Calculated properties

formula	case	method	remark	grafting density giving the lowest per-molecule energy (of 3.64, 4.55 and 5.21) [molecules/nm²]
clean Cu(111)	ordered monolayer of the phosphonic acid C18H39O3P (R-PO(OH)2 → RPO3H* + ½ H2, R = octadecyl)	BEEF-vdW on rev-vdW-DF2 geometries	this kind of calculation missed its lab check	3.64